Compound  System  Functional  Remark  Bader charge of Ba in the initial-state minimum before the hop [e]  Initial-state total magnetic moment for migration [μB]  d_min(Ba–X), X = any atom, migration initial state [Å]  Elastic strain energy of the glass network at the start of migration [eV]
barium interstitial in amorphous La₂O₃  charge +2, mean over cells  r2SCAN meta-GGA  a learned potential made the glass  1.53  0.0  2.51  1.23